## monoclinic HfO₂, Taᵢ, q = -1
r²SCAN results
remark: such values missed their lab check, which had only other elements; the frozen core may make Hf's shifts 10 to 20% too large
initial-state ΔBE(Hf 4f) vs. defect-free crystal (single atom at r = 3.3 Å from defect center): -0.07 eV
initial-state ΔBE(Hf 4f) vs. defect-free crystal (single atom at r = 4.9 Å from defect center): -0.55 eV